Calculated properties

formula	space group	functional	maximum site-projected spin moment [μ_B]
Y2MnAsO7	Imma	DFT (r2SCAN)	3.770